Simulation summary

O at an interstitial site in low-density amorphous InGaZnO4, ρ = 4.75 g cm⁻³, averaged across sites by DD-PBE0 (remark: a learned potential made the glass; not checked against measurements, and a related check on crystals missed) => charge-state transition level (0/2−) under the CBM 1.72 eV, charge-state transition level (0/2−) referenced to the VBM 2.42 eV